When the NdNaBr4 (010) surface (space group P2/c) is calculated with r2SCAN+rVV10, the surface energy is 0.22 J/m².

We ran the Bethe-Salpeter equation (on r2SCAN's bands) on GaPr3O6 (space group Cmc21) and found that its BSE-calculated electron–hole binding energy of the lowest-lying spin-singlet exciton is 0.475 eV, its energy of the lowest singlet exciton relative to the lowest triplet is 145.6 meV and its energy spacing from the lowest singlet exciton (S_1) to the first nondark one is 0.000 meV.